{"formula": "(110)-oriented CdNaSbS3 surface", "sg": "#15", "case": "8.5 Å thin film", "xc": "HSE", "γ_surf [J m-2]": 0.34}
{"formula": "(11-20)-oriented NiAs-type barium monoxide surface", "case": "7.5 Å thin film", "xc": "r²SCAN+rVV10", "γ_surf [J m-2]": 0.73}
{"formula": "Sc-Au compound ScAu", "sg": "#221", "case": "(110) surface, 4.7 Å thin film", "xc": "r²SCAN", "γ_surf [J m-2]": 1.23}
{"formula": "magnesium iridium phosphide (MgIrP)", "sg": "#14", "case": "(010) surface, 10.3 Å thin film", "xc": "HSE", "remark": "doubtful: it includes the strain energy of another functional's geometry", "γ_surf [J m-2]": 1.52}
{"formula": "Ba-Ag-In-Sn compound BaAg2InSn", "sg": "#44", "case": "(100) surface, 9.4 Å thin film", "xc": "GGA-PBEsol", "γ_surf [J m-2]": 0.71}
{"formula": "(010)-oriented Al3GaN2P2 surface", "sg": "#8", "case": "3.5 Å thin film", "xc": "PET-OMAD-S (machine-learned potential)", "γ_surf [J m-2]": 0.49}
{"formula": "Fe-Co-Ni compound FeCo4Ni8", "sg": "#12", "case": "(100) surface, 7.8 Å thin film", "xc": "AM05", "remark": "doubtful: it includes the strain energy of another functional's geometry", "γ_surf [J m-2]": 3.40}
{"formula": "titanium iridium germanide (Ti2IrGe2)", "sg": "#12", "case": "(100) surface, 8.7 Å thin film", "xc": "HSE", "remark": "doubtful: it includes the strain energy of another functional's geometry", "γ_surf [J m-2]": 1.86}
{"formula": "Cd4ZnS4Se", "sg": "R3m", "case": "(11-20) surface, 4.1 Å film", "xc": "r²SCAN", "γ_surf [J m-2]": 0.38}
{"formula": "TaMoB", "sg": "Cmcm", "case": "(001) surface, 4.7 Å film", "xc": "rev-vdW-DF2", "remark": "doubtful: it includes the strain energy of another functional's geometry", "γ_surf [J m-2]": 3.83}
{"formula": "(010)-oriented Zn2Ag2TeO6 surface", "sg": "#12", "case": "9.2 Å thin film", "xc": "HSE", "γ_surf [J m-2]": 0.53}
{"formula": "Mg6AuBi2", "sg": "P-62m", "case": "(10-10) surface, 13.2 Å film", "xc": "HISS", "remark": "doubtful: it includes the strain energy of another functional's geometry", "γ_surf [J m-2]": 0.45}
{"formula": "W-Ni compound W6Ni7", "sg": "#166", "case": "(10-11) surface, 12.1 Å thin film", "xc": "r²SCAN", "γ_surf [J m-2]": 3.26}
{"formula": "cesium scandium cadmium chloride (CsScCdCl6)", "sg": "#149", "case": "(11-20) surface, 6.7 Å thin film", "xc": "LDA", "remark": "doubtful: it includes the strain energy of another functional's geometry", "γ_surf [J m-2]": 0.23}
{"formula": "FePd5Cu6", "sg": "Immm", "case": "(001) surface, 17.2 Å film", "xc": "GGA-PBEsol", "γ_surf [J m-2]": 1.74}
{"formula": "Ti-Ta compound TiTa2", "sg": "#139", "case": "(110) surface, 7.0 Å thin film", "xc": "vdW-DF-C09", "γ_surf [J m-2]": 2.66}
{"formula": "Rh-Pt-Pd compound RhPt2Pd8", "sg": "#12", "case": "(001) surface, 5.9 Å thin film", "xc": "r²SCAN", "γ_surf [J m-2]": 2.00}
{"formula": "Mg-Nb-Ir compound MgNb2Ir3", "sg": "#123", "case": "(110) surface, 8.2 Å thin film", "xc": "r²SCAN+SOC", "remark": "doubtful: it includes the strain energy of another functional's geometry", "γ_surf [J m-2]": 2.38}
{"formula": "gallium aluminum arsenide (GaAl2As3)", "sg": "#186", "case": "(10-10) surface, 10.4 Å thin film", "xc": "GGA-PBEsol", "γ_surf [J m-2]": 0.68}
{"formula": "tantalum niobium tungsten carbide (TaNb2WC4)", "sg": "#160", "case": "(11-20) surface, 4.7 Å thin film", "xc": "r²SCAN", "γ_surf [J m-2]": 3.18}
{"formula": "manganese nickel nitride (MnNiN2)", "sg": "#122", "case": "(110) surface, 7.5 Å thin film", "xc": "MACE-MPA-0 (machine-learned potential)", "γ_surf [J m-2]": 0.72}
{"formula": "iron silicide (Fe5Si)", "sg": "#164", "case": "(11-20) surface, 5.9 Å thin film", "xc": "HSE12s", "remark": "doubtful: it includes the strain energy of another functional's geometry", "γ_surf [J m-2]": 1.69}
{"formula": "cobalt silicide (Co8Si)", "sg": "#139", "case": "(110) surface, 15.6 Å thin film", "xc": "SevenNet-0 (machine-learned potential)", "γ_surf [J m-2]": 2.21}
{"formula": "Pt-Pd-Ag compound PtPd6Ag2", "sg": "#12", "case": "(100) surface, 16.6 Å thin film", "xc": "TM", "remark": "doubtful: it includes the strain energy of another functional's geometry", "γ_surf [J m-2]": 1.92}
{"formula": "(001)-oriented Sc2GeTe4 surface", "sg": "#2", "case": "19.2 Å thin film", "xc": "PET-OMAD-S (machine-learned potential)", "γ_surf [J m-2]": 0.90}
{"formula": "indium nickel oxide (InNiO3)", "sg": "#161", "case": "(11-20) surface, 10.4 Å thin film", "xc": "r²SCAN", "γ_surf [J m-2]": 1.32}
{"formula": "Rh-Ni-Al compound Rh2NiAl4", "sg": "#166", "case": "(11-20) surface, 10.3 Å thin film", "xc": "r²SCAN+rVV10", "γ_surf [J m-2]": 2.07}
{"formula": "Rh-Co-Cu-Al compound RhCoCuAl3", "sg": "#38", "case": "(010) surface, 10.4 Å thin film", "xc": "r²SCAN", "γ_surf [J m-2]": 1.66}
{"formula": "HfZr5Ru4", "sg": "P4/mmm", "case": "(110) surface, 4.6 Å film", "xc": "GGA-PBEsol", "γ_surf [J m-2]": 1.95}
{"formula": "(100)-oriented TlNa2PS4 surface", "sg": "#121", "case": "7.0 Å thin film", "xc": "HSE", "γ_surf [J m-2]": 0.24}
{"formula": "Ni3Sn", "sg": "I4/mmm", "case": "(100) surface, 5.6 Å film", "xc": "r²SCAN+rVV10", "γ_surf [J m-2]": 2.13}
{"formula": "(010)-oriented ordered GaP0.6As0.4 surface", "sg": "#8", "case": "5.9 Å thin film", "xc": "HSE", "γ_surf [J m-2]": 0.82}